First-principles data

| Formula | Space group | Theory | Calculated largest energy gap near the Fermi level [eV] | Calculated HOMO-LUMO gap [eV] |
|---|---|---|---|---|
| Pb5Cd2Se2Te5 | Cm | r²SCAN | 0.547 | 0.547 |